DFT results

- isolated Mn atom on suspended single-layer h-BN containing a V_B, strained 2% biaxially in tension: RPBE on r2SCAN+rVV10 geometries (remark: the same calculation in r2SCAN+rVV10 missed its lab check) depth of the deepest binding site below the free-atom energy (positive if bound) 7.60 eV, E_TS − E_free atom for penetration through the sheet -7.04 eV
- amorphous In-Ga-Zn-O (In:Ga:Zn = 4:2:3), In atom (with a share of the trapped electrons; neighbours O at 2.13, 2.17 and 2.25 Å; nearest metal In at 2.95 Å; 1.88 Å from the defect) at an O vacancy holding one H (charge -1; as H on metal; the missing O was bonded to 3 In and 1 Zn; nearest metals In at 1.9 Å, In at 2.2 Å, In at 2.2 Å, In at 2.4 Å and Zn at 2.9 Å): LAK on r2SCAN geometries (remark: such values missed their lab check, which had only other elements; a learned potential made the glass; it may ionize in a larger cell; metals trap two of the electrons, and in HSE06 such forms are almost never as stable as charge +1) ¹¹⁵In quadrupolar coupling constant C_Q -237 MHz, η (EFG) 0.58
- La-doped wurtzite AlN with La on 16.7% of cation sites, (0001) film at +3% biaxial strain, one quasi-random Al40La8N48 cell: r2SCAN+rVV10 (remark: not checked against measurements) lattice constant a 3.343 Å, c-axis length 5.085 Å
- host Zn-O bond close to the interface of an amorphous SiO2 film on amorphous InGaZnO4, 0.6 Å into the amorphous SiO2 from interface 1, total charge 0, reaction: among the atoms of Zn-O + NH3, a step that breaks In-O, In-O, Zn-O, Zn-O, Zn-O, Si-N and N-H and forms In-O, Zn-N, Zn-O, Zn-N and O-H: r²SCAN (remark: one path at one site in one model; may include a change elsewhere in the stack; not checked against measurements) energy change from the isolated neutral site and gaseous NH3 to the initial state -0.69 eV, final-state energy relative to the isolated neutral site and gas-phase NH3 1.66 eV
- aqueous cleavage of the Ga-O bond of Ga(OH)2(H2O)-OIn(OH)2(H2O) (a cluster model of an oxide of In, Ga, Zn or Sn, such as IGZO or ITO) by oxalic acid, 3 further explicit waters, etchant at 1 mol/L, a path on which the metal first binds the new group: ωB97M-V/SMD//B3LYP-D4 (remark: this method missed its lab check; the metal has fewer neighbors than in many solids, so may react far more easily than its film; the metal may hold too few waters; ωB97M-V's barriers on metals are below measured ones; forms with a further bridge, which can be much lower, were left out) overall free-energy barrier ΔG‡ (25 °C, largest climb from the reactants or any earlier minimum) 42.9 kJ/mol, log10 of the per-bond transition state theory rate in s⁻¹ at 25 °C in 1 M etchant 5.3
- polar orthorhombic (Pca2_1) ZrO2, La on 6.25% of cation sites, Ce on 3.12% of cation sites, compensating O vacancies on 1.56% of O sites, stress-free, one quasi-random Zr29La2CeO63 cell, uniform polarization reversal with the polar and spacer layers swapping roles: r²SCAN (remark: not checked against measurements) activation barrier for ferroelectric switching 31.8 meV per formula unit, relative energy of the reversed state (initial state = 0, dopants not redistributed) 15.9 meV per formula unit, P_s = ΔP/2 along the c axis 42.1 μC cm⁻²
- Sn interstitial in a-TiSi, relaxed from the largest voids, mean over sites: r²SCAN (remark: this method missed its lab check; a learned potential made the glass; other atoms move most in some hops; single hops understate the barrier to diffusion) minimum single-hop barrier 1.71 eV, solution energy at the saddle point of the lowest-barrier hop, relative to bulk Sn 2.99 eV
- interfacial Si dangling bond with two Si and one Ge neighbours at HfO2/SiO2 on Si0.75Ge0.25(001) coherently strained to Si, 0.4 Å into the Si0.75Ge0.25 from interface 1, the upper (001) face of Si0.75Ge0.25 against SiO2, total charge 0, reaction: among the atoms of Si• + HF, a step that breaks Ge-Si, Hf-F and O-H and forms Si-F and Si-H: RPBE (remark: one path at one site in one model; not checked against measurements) energy change from the isolated neutral dangling bond and gaseous HF to the initial state -1.36 eV, final-state energy relative to the isolated neutral dangling bond and gas-phase HF -0.61 eV, ΔE(∞), reactants and products each at infinite separation 0.43 eV
- interstitial O in amorphous InGaZnO4 of low density (5.53 g/cm³), at a site where it rests at charge 0 as a peroxide ion, with O bonded to Zn at 1.89 Å, In at 2.10 Å, and O bonded to Ga at 1.88 Å, Zn at 2.13 Å: r²SCAN (remark: a learned potential made the glass; not checked against measurements, and a related check on crystals missed; a single hole may be bound too weakly; one site in one model; includes a lasting rearrangement of the glass) correlation energy U including structural relaxation -0.16 eV
- the reaction CH3N* → CH3* + N* on Cu(111): optB88-vdW//rev-vdW-DF2 (remark: the same calculation in rev-vdW-DF2 missed its lab check) E_TS − E_IS, with the adsorbed reactant as initial state 2.13 eV
- wurtzite AlN co-doped with Mg (25% of cation sites) and Ta (12.5% of cation sites), (0001) film at -2% biaxial strain, one quasi-random Al30Mg12Ta6N48 cell: r2SCAN+rVV10 (Z*_11 + Z*_22)/2 of Al, mean, with axis 3 along c 2.62 e, mean c-axis Born effective charge of Al 2.69 e, (Z*_11 + Z*_22)/2 of Ta, mean, with axis 3 along c 3.81 e, mean c-axis Born effective charge of Ta 4.40 e, (Z*_11 + Z*_22)/2 of Mg, mean, with axis 3 along c 1.82 e, mean c-axis Born effective charge of Mg 2.02 e
- a-InGaO (In:Ga = 2:1), In atom (bonded to 6 O; 2.47 Å from the defect) at interstitial H (charge -1; as a hydroxyl; nearest metals In at 2.5 Å, Ga at 2.5 Å, In at 2.6 Å, In at 2.6 Å and In at 2.9 Å): r²SCAN (remark: such values missed their lab check, which had only other elements; a learned potential made the glass; it may ionize in a larger cell; metals trap two of the electrons, and in HSE06 such forms are almost never as stable as charge +1; includes a lasting rearrangement of the glass) ¹¹⁵In quadrupolar coupling constant C_Q 244 MHz, η (EFG) 0.32